{"formula": "Rb₃TaTe₄", "sg": "I4̄3m, No. 217", "case": "+3.6% biaxial strain in the (001) plane, other dimensions held", "xc": "DFT-PBEsol", "CBM effective mass [m₀]": 0.79}
{"formula": "HfAg₈", "sg": "I4/mmm, No. 139", "xc": "DFT-PBEsol", "atomic volume [Å^3/atom]": 17}
{"formula": "ordered LaCuAl₀.₅Ga₂.₅", "sg": "Amm2, No. 38", "xc": "DFT-HSE06", "atomic volume [Å^3/atom]": 19}
{"formula": "ordered Ta₀.₅Nb₀.₅W", "sg": "Fm3̄m, No. 225", "xc": "vdW-DF2", "lowest optical-branch frequency at the BZ center (negative for an imaginary mode) [cm⁻¹]": 142.5}
{"formula": "CuSiP2", "sg": "I-42d", "xc": "PET-MAD-S 1.6 (machine-learned potential)", "arithmetic mean of the Voigt and Reuss shear moduli [GPa]": 26.11, "Hill-averaged Young's modulus [GPa]": 71.63, "elastic stiffness c11 [GPa]": 112.9, "elastic stiffness c12 [GPa]": 92.46, "elastic stiffness c13 [GPa]": 75.75, "elastic stiffness c33 [GPa]": 123.1}
{"formula": "Nb₆Mg₃Ag", "sg": "Amm2, No. 38", "xc": "vdW-DF2", "computed energy band gap [eV]": 0.0}
{"formula": "ScZr₂Rh₄Zn", "sg": "R3̄m, No. 166", "xc": "DFT-r2SCAN", "atomic volume [Å^3/atom]": 16}
{"formula": "ordered W₀.₇₅Mo₀.₂₅O₃", "sg": "Pmmm, No. 47", "case": "+0.8% biaxial strain in the (010) plane", "xc": "vdW-DF", "strain-induced change in total energy [meV atom⁻¹]": 2.240, "average in-plane stress (tensile positive) [GPa]": 3.131}
{"formula": "CIN", "sg": "Pmmn, No. 59", "xc": "r2SCAN+D3(BJ)", "atomic volume [Å^3/atom]": 26}
{"formula": "ScHf₃C₂Te₂", "sg": "P3m1, No. 156", "xc": "DFT-HSE06", "electronic density of states near the Fermi level (within about 0.4 eV) [states/eV per atom]": 0.247}
{"formula": "Hf₂FeN", "sg": "P6₃/mmc, No. 194", "xc": "PET-OMat-S (machine-learned potential)", "enthalpy of formation [eV atom⁻¹]": -0.8}
{"formula": "Ir5Ru7", "sg": "P3m1", "xc": "AM05", "electronic density of states near the Fermi level (within about 0.4 eV) [states/eV per atom]": 0.860}